Computed values

| formula | space group | case | functional | result |
|---|---|---|---|---|
| In2GaAs2Sb | P-3m1, no. 164 | (10-10) surface plane, 6.8 Å film | DFT-r2SCAN | vacuum work function 4.17 eV |
| Sr2CaAu2 | P4/mbm | neutral Sr vacancy, 40-atom cell | DFT-r2SCAN | mean outward relaxation of the nearest neighbours around the defect 0.138 Å; maximum host-atom displacement 0.306 Å |
| Sr4ZnIn3 | P4/mmm, no. 123 | - | DFT-PBEsol | volume 31.1 A^3/atom |
| monoclinic sodium nickel oxide | - | (100) surface plane, 10.0 Å film | DFT-r2SCAN | largest on-site spin moment 0.855 μB |
| Sb2Te5 | - | Sb_Te (q = 0) (4-fold site) in a sheet, 35-atom cell | DFT-PBEsol | vertical height h between the lowest and highest atoms 4.298 Å; mean outward relaxation of the nearest neighbours around the defect 0.024 Å; maximum host-atom displacement 0.097 Å |
| HfTiSSe3 | - | vanadium-on-titanium substitution in a sheet, 1 in 6 | r2SCAN+D3(BJ)-ATM | vacuum work function 5.87 eV |
| Ni7Al | I4/mmm, no. 139 | (100) surface plane, 8.7 Å film | DFT-r2SCAN | ⟨dNN⟩ 2.422 Å; distance between the top and bottom atomic planes of the slab 7.068 Å; minimum atomic pair distance r_min 2.388 Å |
| Si5Ge3Sn2 | Cm, no. 8 | - | GFN1-xTB (tight binding) | volume 24.2 A^3/atom |
| In3Ga4AlSb8 | Cm, no. 8 | Al_Ga (q = 0) (site 3 of 4), 48-atom cell | mBEEF | calculated HOMO-LUMO energy gap ΔEHL 0.000 eV |
| SrMg2Cu2Sn2 | R-3m, no. 166 | (11-20) surface plane, 11.2 Å film | DFT-r2SCAN | ⟨dNN⟩ 2.756 Å; distance between the top and bottom atomic planes of the slab 9.328 Å; minimum atomic pair distance r_min 2.481 Å |
| ZrWO4 | I4_1/amd, no. 141 | Zr_W (q = 0), 24-atom cell | DFT-r2SCAN | near-Fermi-level density of states (DOS, window half-width ≈ 0.4 eV) 0.513 states/eV per atom |
| Nb2V3Rh | P63/mmc | Zr substituting for Nb, 1 in 12 | DFT-PBEsol | near-Fermi-level density of states (DOS, window half-width ≈ 0.4 eV) 1.057 states/eV per atom |
| stannite-type Cu2HgGeTe4 | - | (100) surface plane, 15.3 Å film | DFT-HSE06 | calculated energy band gap 0.31 eV |
| copper(I) iodide (CuI) | - | V_I (q = 0) in a sheet, 36-atom cell | optPBE-vdW | vacuum work function 5.13 eV |
| AuCu3-type ScGa3 | - | Sn_Ga, 1 in 24 | DFT-HSE06 | substitution energy 0.66 eV |
| NbOBrI2 | C2 | - | r2SCAN+D3(BJ) | E_f -1.52 eV atom⁻¹ |